DFT results

## AsBaPPd₂ (P4/mmm), +3% isotropic strain within the (001) plane
MACE-MPA-0 (machine-learned potential) results
elastic strain energy: 9.062 meV per atom
average in-plane stress (tensile positive): 2.224 GPa